Calculated properties

At the DFT-HSE06 level, the La(Nb) (q = 0) defect in LaNb₂Al₄ in I4/mmm (28-atom supercell, referenced to the pure elements) (remark: doubtful: it includes the strain energy of another functional's geometry) shows a defect formation energy of 1.21 eV.

At the mTASK level, the (100) facet of sodium monouranate in Pbam (film thickness 14.2 Å) shows an ionization potential of 5.37 eV.

At the DFT-r2SCAN level, BaCuO₄ in P-1 shows a volume of 14.3 Å³ per atom.

At the HISS level, MoSn5 in I4/mcm shows a density of states within about 0.4 eV of the Fermi level of 0.166 states/eV per atom.